The (110) surface of intermetallic Ti2WNi (space group P4/mmm, tetragonal) (4.4 Å film) was studied in TM (remark: doubtful), where its density of states within about 0.2 eV of the Fermi energy equals 1.250 states/eV per atom.
Within rSCAN, Y2Ga2Se (space group R-3m) is found to have a density of states within about 0.2 eV of the Fermi energy of 0.220 states/eV per atom.
Within r2SCAN, the (100) surface of SrZn2Sn2 (space group P21/m) (4.7 Å film) is found to have a density of states within about 0.2 eV of the Fermi energy of 0.425 states/eV per atom.
The (010) surface of Mn2TiS4 (space group Cm) (6.4 Å film) was studied in LDA, where its density of states within about 0.2 eV of the Fermi energy equals 0.657 states/eV per atom, its spin polarisation in the vicinity of the Fermi level equals -18.56 % and its largest atomic spin magnetic moment equals 2.983 μ_B.
zirconium tantalum selenide (Zr2TaSe6) (space group R-3, rhombohedral) was studied in r²SCAN+D3(BJ) (remark: doubtful: the average over energy may be far from the value at the Fermi level itself, and can even change the other way), where its density of states within about 0.2 eV of the Fermi energy equals 0.407 states/eV per atom.
Within PBEsol, the (010) surface of lanthanum nickel oxide (LaNiO3) (space group C2/c, monoclinic) (8.2 Å film) is found to have a density of states within about 0.2 eV of the Fermi energy of 0.454 states/eV per atom, a spin polarisation in the vicinity of the Fermi level of 15.16 % and a largest atomic spin magnetic moment of 0.545 μ_B.
Within HSE06, the (010) surface of Sr2Au3Ag (space group Cm) (7.1 Å film) is found to have a density of states within about 0.2 eV of the Fermi energy of 0.339 states/eV per atom.
The (100) surface of intermetallic CrIr (space group Cmmm, orthorhombic) (8.6 Å film) was studied in PBEsol, where its density of states within about 0.2 eV of the Fermi energy equals 1.170 states/eV per atom, its spin polarisation in the vicinity of the Fermi level equals -0.74 % and its largest atomic spin magnetic moment equals 1.285 μ_B.
A (001)-oriented film of barium platinum phosphide (Ba4PtP) (about 10 Å thick (on the ordered crystal's own axes)) was studied in HSEsol, where its density of states within about 0.2 eV of the Fermi energy equals 0.715 states/eV per atom.
Within PBEsol, Hf4Fe (space group I4/m) is found to have a density of states within about 0.2 eV of the Fermi energy of 1.064 states/eV per atom, a spin polarisation in the vicinity of the Fermi level of 4.08 % and a largest atomic spin magnetic moment of 0.428 μ_B.
ordered Hf2In0.5Ga0.5N (space group P-6m2, hexagonal) was studied in MS-B86bl, where its density of states within about 0.2 eV of the Fermi energy equals 0.300 states/eV per atom.
lanthanum gold germanide (LaAu3Ge) (space group Cm, monoclinic) was studied in v2-sregTM, where its density of states within about 0.2 eV of the Fermi energy equals 0.434 states/eV per atom.
Within HSE06, a (100) film of Mg2ScSn3 (about 9 Å thick ({110} on the underlying tetragonal axes), with Cd for the outermost Mg) (remark: doubtful) is found to have a density of states within about 0.2 eV of the Fermi energy of 0.518 states/eV per atom.
The (001) surface of intermetallic Fe2PdNi6 (space group C2/m, monoclinic) (21.4 Å film) was studied in PBEsol, where its density of states within about 0.2 eV of the Fermi energy equals 1.157 states/eV per atom, its spin polarisation in the vicinity of the Fermi level equals -72.45 % and its largest atomic spin magnetic moment equals 2.857 μ_B.
The (110) surface of intermetallic NbRu2Fe (space group P4/mmm, tetragonal) (4.4 Å film) was studied in LDA, where its density of states within about 0.2 eV of the Fermi energy equals 1.357 states/eV per atom, its spin polarisation in the vicinity of the Fermi level equals -0.07 % and its largest atomic spin magnetic moment equals 2.683 μ_B.
Within HSE06, a (110)-oriented film of intermetallic ThAu2In (about 12 Å thick, with Pd for the outermost Au) is found to have a density of states within about 0.2 eV of the Fermi energy of 0.395 states/eV per atom.
The (11-20) surface of intermetallic Ag2Cu7 (space group R-3, rhombohedral) (9.1 Å film) was studied in r2SCAN (remark: doubtful), where its density of states within about 0.2 eV of the Fermi energy equals 0.316 states/eV per atom.
The (101) surface of Sc5Si3 (space group I4/mcm) (11.9 Å film) was studied in rev-vdW-DF2, where its density of states within about 0.2 eV of the Fermi energy equals 1.112 states/eV per atom.
Within r2SCAN, the (11-20) surface of intermetallic MnFeCoNi (space group P3m1, trigonal) (3.7 Å film) is found to have a density of states within about 0.2 eV of the Fermi energy of 0.587 states/eV per atom, a spin polarisation in the vicinity of the Fermi level of -45.05 % and a largest atomic spin magnetic moment of 4.150 μ_B.
intermetallic NiAu8 (space group I4/mmm, tetragonal) was studied in PBEsol+SOC, where its density of states within about 0.2 eV of the Fermi energy equals 0.396 states/eV per atom.
The (11-20) surface of intermetallic CaZnPb (space group P63mc, hexagonal) (11.8 Å film) was studied in r2SCAN, where its density of states within about 0.2 eV of the Fermi energy equals 0.149 states/eV per atom.
intermetallic YPtZnAl2 (space group I4mm, tetragonal) was studied in PBEsol, where its density of states within about 0.2 eV of the Fermi energy equals 0.500 states/eV per atom, its shear modulus (VRH average) equals 38.03 GPa, its Young's modulus E in the Hill approximation equals 102.0 GPa, its elastic stiffness coefficient c11 equals 142.2 GPa, its elastic stiffness coefficient c12 equals 75.20 GPa and its elastic stiffness coefficient c13 equals 92.83 GPa.
The (100) surface of palladium copper arsenide (Pd6CuAs) (space group I4/mmm, tetragonal) (10.1 Å film) was studied in r2SCAN, where its density of states within about 0.2 eV of the Fermi energy equals 0.670 states/eV per atom.
The (110) surface of intermetallic LaAu2 (space group Imma, orthorhombic) (7.8 Å film) was studied in PBEsol, where its density of states within about 0.2 eV of the Fermi energy equals 0.766 states/eV per atom.